First-principles data

LaMnIn5 (No. 123) ((100)-plane biaxial strain: +1%, cell clamped out of plane) was studied in rMS-RPBEl, where its magnetic moment equals 0.45 μ_B/atom.
Within PBEsol, Co4AgPd (No. 123) is found to have a magnetic moment of 1.15 μ_B/atom.